First-principles data

1. cesium bismuth niobium chloride (Cs4BiNbCl12) [R-3m]: PBE+D3(BJ) formation energy from the elements -1.7 eV per atom